Calculated properties

digallium trisulfide (space group R-3), (11-20) facet, d<sub>slab</sub> = 9.3 Å | r²SCAN+rVV10 (remark: doubtful: the cells may differ in a second way, such as a distortion that only some of them made, so their differences needn't come from the stated change) | specific surface energy 0.21 J/m2
Bi1 Ge2 Sb3 Te8 (space group Pm), sheet, layer count 1 | vdW-DF-cx (remark: doubtful) | ionization energy 4.63 eV
lithium osmate (space group R-3c), (11-20) facet, d<sub>slab</sub> = 10.2 Å | DFT (PBEsol) | E<sub>vac</sub> − E<sub>F</sub> 5.24 eV
Ac (space group Fm-3m) | DFT (PBEsol) | V/N 42.3 Å³/atom
Al1 In1 N4 Sc2 (space group I-4m2), gallium substituting for scandium (site 1 of 2), 1 out of 8 | r2SCAN meta-GGA | lattice parameter along the a axis 4.468 angstrom | c lattice constant 8.805 angstrom | average nearest-neighbor distance at the 6-coordinate dopant site 2.243 angstrom | volume change per atom -1.088 %
chalcopyrite AgGaS2 (space group I-42d), (110) surface, 6.1 Å film | PBE0@PBE | conduction band minimum below the vacuum level 3.47 eV
Cd2 Te3 Zn1 (space group I-4m2), (100) facet, d<sub>slab</sub> = 6.7 Å | revPBE+D3(BJ) | ionization energy 5.06 eV
CoN (space group F-43m), (110) surface, 9.0 Å film | DFT (PBE) | specific surface energy 1.13 J/m2
Ag2 Ni3 Sn2 (space group C2/m), (001) facet, d<sub>slab</sub> = 5.0 Å | DFT (PBE) (remark: doubtful: it includes the strain energy of another functional's geometry) | specific surface energy 1.22 J/m2
Al3 As6 Ga1 In2 (space group C2/m), (100) facet, d<sub>slab</sub> = 6.8 Å | vdW-DF | density of states N(E) averaged over approximately E<sub>F</sub> ± 0.2 eV 0.240 states/eV per atom
cristobalite-type boron orthophosphate, tin substituting for phosphorus, 1 out of 5 | DFT (PBEsol) | total spin magnetic moment of the cell 1 Bohr magnetons | maximum spin magnetic moment on a single atom 0.137 Bohr magnetons
Sn4SeS7, sheet | DFT-LDA | formation energy per atom -0.45 eV atom⁻¹
B2 AlRu (space group Pm-3m), (110) facet, d<sub>slab</sub> = 6.3 Å | DFT-LDA | E<sub>vac</sub> − E<sub>F</sub> 4.97 eV
zirconium silicon sulfide (space group P4/nmm), (100) facet, d<sub>slab</sub> = 7.0 Å | DFT (PBE) (remark: doubtful) | E<sub>vac</sub> − E<sub>F</sub> 4.86 eV
CsKBrI (space group Pmm2), neutral Br vacancy, under +1% of biaxial strain in the (100) plane (on the ordered crystal's own axes), 32-atom cell | r2SCAN meta-GGA | maximum spin magnetic moment on a single atom 0.012 Bohr magnetons
Na3AsS4 (space group I-43m) | DFT (PBEsol) | formation energy per atom -0.78 eV atom⁻¹
half-Heusler TaFeSb, neutral antimony antisite on the iron site, 24-atom supercell, elemental reference states | r2SCAN meta-GGA | defect formation enthalpy ΔH<sub>f</sub> 8.73 eV
Al2 S1 Se1, neutral vacant aluminum site (next to 1 Al and 3 S) in a sheet, 36-site supercell | DFT (PBEsol) | z<sub>max</sub> − z<sub>min</sub> of the atomic positions 5.028 angstrom | average outward displacement of the defect's nearest neighbors -0.649 angstrom | displacement d<sub>max</sub> of the most displaced host atom 1.432 angstrom
BN (space group I-4m2), neutral B vacancy, under -2% of biaxial strain in the (001) plane, 32-atom cell, N-rich | DFT-LDA (remark: doubtful: it includes the strain energy of another functional's geometry) | defect formation enthalpy ΔH<sub>f</sub> 5.43 eV
S3 Se3 Sn4 Te2 (space group Pm) | DFT (PBEsol) | V/N 26.3 Å³/atom
Hf1 Re1 S2 Te2 (space group Imm2), (110) facet, d<sub>slab</sub> = 10.5 Å | WC | ionization energy 4.59 eV
Al1 N1 O4 (space group I-4) | DFT (PBE) | formation energy per atom -1.02 eV atom⁻¹
Al4 N3 P1, sheet | HSE06 hybrid DFT | ionization energy 5.42 eV
Cd1 Mg2 O6 Zn3 (space group P3m1), neutral native magnesium interstitial, 36-site supercell | DFT (PBE) | displacement d<sub>max</sub> of the most displaced host atom 2.389 angstrom
B2 Fe1 Ni1 (space group Pmn2<sub>1</sub>), (100) facet, d<sub>slab</sub> = 6.1 Å | DFT (PBEsol) (remark: doubtful) | nearest-neighbor distance averaged over all atoms 1.921 angstrom | geometric slab thickness excluding atomic radii 4.651 angstrom | minimum nearest-neighbour distance 1.794 angstrom
orthorhombic MnP (space group Pnma), (001) surface, 11.7 Å film | DFT (PBE) | E<sub>vac</sub> − E<sub>F</sub> 4.94 eV
Al2 As1 Sb1 (space group P3m1), neutral native arsenic interstitial, 48-site supercell | HSE06 hybrid DFT | calculated ε(lowest unoccupied) − ε(highest occupied) 0.000 eV
Ta3Ge5Si (space group C2), (001) surface, 13.5 Å film | DFT (PBE) | nearest-neighbor distance averaged over all atoms 2.594 angstrom | geometric slab thickness excluding atomic radii 12.14 angstrom | minimum nearest-neighbour distance 2.535 angstrom
O6 Sr2 Ti1 Zr1 (space group I4/m), (100) facet, d<sub>slab</sub> = 8.4 Å | PET-MAD-S 1.6 (machine-learned potential) | specific surface energy 1.25 J/m2
As2 Ba1 Cu1 Zn1 (space group I-4m2) | PET-OMat-S (machine-learned potential) | formation energy per atom -0.55 eV atom⁻¹
Mg2SnPbO4 (space group I4mm) | PBE+D3(BJ) | average electronic part of the relative permittivity 5.169 | orientationally averaged refractive index in the long-wavelength limit 2.274
Br2 Cl3 Na5 (space group C2/m), (100) facet, d<sub>slab</sub> = 4.5 Å | HSE06@PBE | calculated band-gap energy 5.76 eV